First-principles data

## (010) AlGaAsSb surface [Pmm2, No. 25], 6.3 Å thick layer
WC results
calculated bandgap energy: 0.00 eV

## Ti3Zn2Ga intermetallic [Cmmm, No. 65], (100) facet, 5.9 Å thick layer
MACE-MPA-0 (machine-learned potential) results
γ_surf: 1.63 J m-2